Al3 As2 P1 [Imm2, orthorhombic] by PET-MAD-S 1.6 (machine-learned potential) -> θD from the mean sound velocity 423.3 K
MgZn2SeTe2 [P3m1] by PBEsol -> θD from the mean sound velocity 217.7 K
Al1 In2 Sc1 [I-4m2, tetragonal] by HSE06 -> θD from the mean sound velocity 339.1 K
Al1 Ga1 N1 P1 [Pmn2_1, orthorhombic] by MACE-MPA-0 (machine-learned potential) -> θD from the mean sound velocity 449.1 K
Li2 S4 Si1 Zn1 [I-42m, tetragonal] by vdW-DF2 -> θD from the mean sound velocity 382.6 K
Mo1 Si6 Ti1 W1 [Fmm2, orthorhombic] by PBEsol -> θD from the mean sound velocity 673.6 K
B4 Mo2 Sc1 [Immm, orthorhombic] by PBEsol -> θD from the mean sound velocity 885.1 K
Al1 Be1 P3 Si1 [Cc, monoclinic] by PET-OMat-S+D3(BJ) (machine-learned potential) -> θD from the mean sound velocity 618.9 K
KAlS2 [R-3m] by HSE06 -> θD from the mean sound velocity 445.1 K
As1 P1 Sr2 Zn1 [P2_1/m, monoclinic] by PBEsol -> θD from the mean sound velocity 226.4 K
Cu2 La1 Ni1 [R3m, rhombohedral] by PBEsol -> θD from the mean sound velocity 259.2 K
Au1 Cr1 O2 [Cmcm, orthorhombic] by MACE-MPA-0 (machine-learned potential) -> θD from the mean sound velocity 339.0 K
Rh1 Ta1 Ti1 V1 [F-43m, cubic] by PBEsol -> θD from the mean sound velocity 349.6 K
I1 Na1 Pb1 Se1 [R3m, rhombohedral] by PBEsol -> θD from the mean sound velocity 162.6 K
Au2 Sc1 Zn1 [P4/mmm, tetragonal] by PBEsol -> θD from the mean sound velocity 210.6 K
SnSi3 [P2/m] by PET-OMAD-S (machine-learned potential) -> θD from the mean sound velocity 362.7 K
Cs1 Li4 P2 Rb1 [Pmm2, orthorhombic] by rVV10+SOC -> θD from the mean sound velocity 248.8 K
Pd2 Rh1 Sn1 [P4/mmm, tetragonal] by HSE06 -> θD from the mean sound velocity 293.9 K
BaH2 [Pnma] by PBEsol -> θD from the mean sound velocity 249.1 K
Cr1 Mo2 Pt3 Rh6 [C2/m, monoclinic] by SevenNet-0 (machine-learned potential) -> θD from the mean sound velocity 297.6 K
Al3 V2 [C2/m, monoclinic] by HSE06 -> θD from the mean sound velocity 660.2 K
N1 Si1 Ti2 [R3m, rhombohedral] by PBEsol -> θD from the mean sound velocity 736.2 K
Cu2 Ge1 Se3 [Cmc2_1, orthorhombic] by PBEsol -> θD from the mean sound velocity 265.9 K; vs observed: Cu2 Ge1 Se3 (tetragonal): Debye temperature = 168 K (300 K)
Ba3 La1 [Cmmm, orthorhombic] by HISS -> θD from the mean sound velocity 115.2 K